Computed values

At the r2SCAN+rVV10 level, InSb5Te9 (P3m1) shows a formation energy per atom of -0.17 eV atom⁻¹.

According to LDA, GaIn2Te3 (C2/m) has a formation energy per atom of -0.29 eV atom⁻¹.

At the PBEsol level, SnPb4Se2Te3 (Imm2) shows a formation energy per atom of -0.40 eV atom⁻¹.

At the SG4 level, CdPbAsSb (Cc) shows a formation energy per atom of 0.15 eV atom⁻¹.